Simulation summary

Crystal; Symmetry; Case; Theory; Remark; Result
O-doped bcc Mo Σ75 (3 -4 0)/(2 -11 10) 52.2° asymmetric GB; -; putative ground state, 1.34 solutes/nm²; RPBE; not checked against measurements; mean segregation energy per solute atom from the most favorable site in bulk Mo, negative if bound -2.56 eV
an isolated pair of neutral Y and Rh atoms; -; lowest electronic state found, classical scattering by the repulsive part of the potential, Y striking Rh at rest, by laboratory energy; scalar-relativistic r2SCAN; not checked against measurements; "nuclear stopping cross section per target atom at a projectile energy of 186 eV 412 eV Å²; nuclear stopping cross section per target atom at a projectile energy of 559 eV 832 eV Å²; nuclear stopping cross section per target atom at a projectile energy of 1864 eV 1610 eV Å²; nuclear stopping cross section per target atom at a projectile energy of 5592 eV 2540 eV Å²"
a-TiO2 with a surface OH coverage of 4.1 per nm²; -; "tricarbonyl(trimethylenemethane)ruthenium adsorbed on a full inhibitor layer of ethanol (bound by EtOH + OH* → C2H5O* + H2O; 4.1 per nm²), 1.46 nm² periodic slab, gas held at 10 Pa"; transition-state theory on HSE06-D3(BJ)//r2SCAN+rVV10; "not checked against measurements; one patch of a glass that a learned potential made; with estimated vibrations"; base-10 logarithm of the equilibrium fractional coverage of the intact adsorbate at 250 °C, without reactions -7.1
CdHf2; I4/mmm; -; r2SCAN + Boltzmann transport with electron-phonon scattering; this method missed its lab check; "ρph along the a axis at 295 K 33.4 μΩ cm; phonon-limited electrical resistivity along c at 295 K 42.3 μΩ cm; phonon-limited electrical resistivity at 295 K from the direction-averaged conductivity 35.9 μΩ cm; electron mean free path λ at 295 K, from the ρλ product and the phonon-limited resistivity 4.83 nm"
the gas-phase dissociative ionization e⁻ + MoO2Cl(OEt) → MoO2(OEt)⁺ + Cl + 2 e⁻; -; -; CCSD(T)//ωB97X-D3(BJ); "not checked against measurements; some of this molecule's thresholds have a large triples correction"; thermodynamic threshold (T = 0 K) 12.71 eV
exchange reaction TaF5(g) + Si2H6(g) → TaHF4(g) + SiH3SiH2F(g); -; -; transition-state theory with Eckart tunneling on PW6B95-D3(BJ)//ωB97X-D3(BJ); not checked against measurements; "log10(k∞/cm³ molecule⁻¹ s⁻¹) at 100 °C -23.2; log10(k∞/cm³ molecule⁻¹ s⁻¹) at 200 °C -21.3; log10(k∞/cm³ molecule⁻¹ s⁻¹) at 300 °C -20.0; log10(k∞/cm³ molecule⁻¹ s⁻¹) at 400 °C -19.1"
m-Hf0.5Zr0.5O2 (-111) slab in vacuum (P21/c, 5 cation layers); -; 1 HCl adsorbed on each side of the slab per 44 Å² cell, alternating Hf and Zr cation planes; r2SCAN+rVV10; not checked against measurements; "cation sublattice layer spacing L1–L2 (L1 at the surface, both faces averaged) 3.130 Å; cation sublattice layer spacing L2–L3 (L1 at the surface, both faces averaged) 3.149 Å"
copper (111) surface with a quarter of its top-layer atoms replaced by bismuth; -; -; RPBE; the added element's arrangement is assumed; work function 3.8 eV
β-Si3N4; P63/m; As on N's site, on the N site with 3 Si neighbours at a mean 1.74 Å, net spin 1 μB at charge -3 and 0 μB at charge -4; r2SCAN; "it has rearranged away from the named sites; one charge is never the lowest (negative U); an unsure charge correction"; "ΔQ (-3/-4) 3.89 amu^½ Å; largest atom displacement on changing charge state, -3/-4 0.36 Å"
gaseous SiI(OMe)3; -; -; PBE0-D3(BJ); -; "d(Si-I), centre to ligand 2.460 Å; d(Si-O), centre to ligand 1.614 Å; intrinsic atomic orbital charge on the central Si 1.56 e; q_Bader(Si), central atom 3.08 e"
bare (0001) face of ruthenium; -; "(1-ethyl-1,4-cyclohexadiene)(ethylbenzene)ruthenium adsorbed on a full inhibitor layer of aniline (bound by aniline → C6H6N* + ½ H2; 1.9 per nm²), less one molecule per cell,, cell footprint 1.57 nm²"; transition-state theory on r2SCAN+rVV10; "not checked against measurements; with estimated vibrations"; "Ea(molecular desorption, 250 °C) in the Arrhenius rate law 3.11 eV; log10 A (s⁻¹), molecular desorption, 250 °C 17.2; decadic logarithm of the molecular desorption rate constant in s⁻¹ at 150 °C -19.9; decadic logarithm of the molecular desorption rate constant in s⁻¹ at 250 °C -12.8; decadic logarithm of the molecular desorption rate constant in s⁻¹ at 350 °C -8.0"
SiO2 on polar-face GaN; -; "Ga atom (bonded to 3 O at 1.80 to 1.83 Å and 1 N at 1.98 Å; 1.2 Å into the amorphous SiO2 from the interface at the N face (000-1) of GaN) in a stack"; HSE06; one small model of the interface; ground-state IAO charge of Ga 1.14 e
second intermediate in the aqueous cleavage of the Si-Ge bond of Si(OSiH3)3-GeH3 (a cluster model of SiGe under its native oxide) by OH⁻; -; "3 further explicit waters, etchant at 1 mol/L, associative path; at this point: with the bond broken and a new group on the center"; ωB97M-V/SMD//B3LYP-D4; -; "IAO charge on the central Si atom 1.94 e; leaving Ge atom charge (IAO) -0.42 e"
an isolated pair of neutral Ir and Tl atoms; -; lowest electronic state found, spin-unrestricted; scalar-relativistic r2SCAN; spin-contaminated, so the true ground state's may differ; net number of unpaired electrons at 0.45 Å 0.00
O2 as a molecular interstitial in an amorphous oxide with cation composition In:Zn = 1:3; -; site next to a void, relaxing at q = 0 to triplet O2 with one O–Zn bond of 2.30 Å and no metal bond on the other O; HSE06 (relaxed in HSE06); "a learned potential made the glass; not checked against measurements, and a related check on crystals missed; one site in one model"; "(2−/0) defect level below the bottom of the conduction band 0.48 eV; (1−/0) defect level below the bottom of the conduction band 0.60 eV; (2−/1−) defect level below the bottom of the conduction band 0.37 eV"
Cr_W–V_S complex in free-standing monolayer 2H-WS2; -; -; rev-vdW-DF2; -; stable charge state at midgap Fermi level 0.00 e
α-cristobalite SiO2(101) with 4.9 single silanols per nm²; -; etch step (*O)3SiF + H2(g) → (*O)2SiHF + *OH (H2 breaking the Si-O back bond), 1.63 nm² cell; HSE06-D3(BJ)//r2SCAN+rVV10; r2SCAN+rVV10 missed its lab check on barriers; "energy barrier from the adsorbed reactants to the transition state 2.51 eV; ΔE‡ measured from the separated reactants 2.43 eV; ΔE‡_rev 1.07 eV"
electron-impact dissociative attachment of SiFClBrI gas forming SiFClI and Br⁻; -; -; CCSD(T)//ωB97X-D3(BJ); not checked against measurements; thermodynamic threshold (T = 0 K) 0.64 eV
gas-phase electron-impact dissociative ionization e + AlCl(NH2)2 → AlCl(NH2)⁺ + NH2 + 2e; -; -; r2SCAN-D4//ωB97X-D3(BJ); not checked against measurements; thermodynamic threshold (T = 0 K) 11.74 eV
one added water molecule (whole or as two hydroxyls) in amorphous In-Ga oxide (In:Ga = 1:2); -; at a site beside a void where it rests at charge 0 as two hydroxyls, with O bonded to Ga at 1.85 Å, Ga at 1.87 Å, and O bonded to In at 2.18 Å, In at 2.22 Å, Ga at 2.25 Å, Fermi level at the conduction band minimum, against water vapour; r2SCAN; "a learned potential made the glass; not checked against measurements, and a related check on crystals missed; without dispersion; one site in one model"; formation energy of the defect in the 0 charge state -0.58 eV
pair of neutral Na and Hf atoms in vacuum; -; lowest electronic state found, unrestricted calculation; scalar-relativistic r2SCAN; -; "⟨S²⟩(R = 0.6 Å) 0.75; ⟨S²⟩(R = 0.7 Å) 0.76; ⟨S²⟩(R = 0.8 Å) 0.81; ⟨S²⟩(R = 0.9 Å) 0.79; ⟨S²⟩(R = 1 Å) 0.79; ⟨S²⟩(R = 1.1 Å) 0.78"
CCHCHC(ads) → CCHCC(ads) + H(ads) on the Co(0001) surface; -; -; optB88-vdW//rev-vdW-DF2; the same calculation in rev-vdW-DF2 missed its lab check; activation energy (Ea) relative to the adsorbed reactant state 1.43 eV
fourth transition state in the aqueous cleavage of the In-O bond of In(OH)2(H2O)-OIn(OH)2(H2O) (a cluster model of In2O3) by H3PO4; -; "3 further explicit waters, etchant at 1 mol/L, a path on which the metal first binds the new group; at this point: In-O breaks"; ωB97M-V/SMD//B3LYP-D4; -; "Wiberg bond order (WBO) of the indium–oxygen bond to the leaving group 0.08; IAO charge on the central In atom 1.59 e; leaving O atom charge (IAO) -0.90 e"
one Y atom on free-standing monolayer h-BN with a four-atom hole (one N and its three neighbours) whose 6 rim atoms each carry one H; -; -; r2SCAN+rVV10; not checked against measurements; "permeation barrier across the sheet, referenced to the landing site 0.76 eV; out-of-plane migration barrier through the layer, starting at the deepest site 0.82 eV"